Computed values

Task: estimate the DFT (LDA) result for PbHg4Se2Te3 [I-4m2, #119].
Answer: formation energy from the elements -0.11 eV/atom

Q: What does rVV10 give for Ti3Te4 [R-3m, #166]?
A: The elastic stiffness c13 is 25.18 GPa, the elastic stiffness c33 is 56.46 GPa, the elastic stiffness c44 is 6.71 GPa, the maximum atom-resolved spin moment is 1.221 μB and the Poisson's ratio (Voigt–Reuss–Hill average) is 0.330.

Task: estimate the DFT (LDA) result for ZnCdSi2Ge2O10 [C2, #5] (remark: doubtful: it includes the strain energy of another functional's geometry).
Answer: excess enthalpy over a mechanical mixture of C2/c CdSiGeO5 and C2/c ZnSiGeO5 30.85 meV per atom

Q: What does MS-B86bl give for CsY2TlSe4 [P-6m2]?
A: The atomic volume is 31.7 Å3/atom.

Task: estimate the DFT (r2SCAN) result for TaNbSi2C4 [P3m1] (-4.5% biaxial strain in the (10-10) plane).
Answer: atomic volume 11.5 Å3/atom

Task: estimate the DFT (r2SCAN) result for Ca2AuGa3 [Cm, #8] (remark: doubtful: two programs disagree under PBEsol).
Answer: longest Ga–X distance (X = first-shell neighbor) 3.323 angstrom

Q: What does hybrid DFT (HSE06) give for LuRhPtAu [Pmmm, #47]?
A: The transverse acoustic velocity vT in polycrystalline form is 2.151 km/s and the elastic-constant Debye temperature TD is 278.9 K.

Task: estimate the DFT (LDA) result for ZnMg3SeTe2S [Pm, #6] (remark: doubtful: it includes the strain energy of another functional's geometry).
Answer: excess enthalpy over a mechanical mixture of Pmm2 ZnMg3SeTe3 and Pmm2 ZnMg3SeS3 19.20 meV per atom

Task: estimate the HSE12+SOC result for Ga2In3N5 [R3m, #160].
Answer: calculated VBM–CBM gap 1.37 eV

Task: estimate the WC result for In2Al3P5 [I-4m2, #119] (remark: doubtful: it includes the strain energy of another functional's geometry).
Answer: formation energy from the elements -0.43 eV/atom

Q: What does DFT (r2SCAN) give for Ag2CO3 [P21/m]?
A: The minimum distance from C to its nearest neighbors is 1.283 angstrom and the longest C–X distance (X = first-shell neighbor) is 1.296 angstrom.

Q: What does vdW-DF give for InGaSe2 [P3m1, #156]?
A: The atomic volume is 31.1 Å3/atom.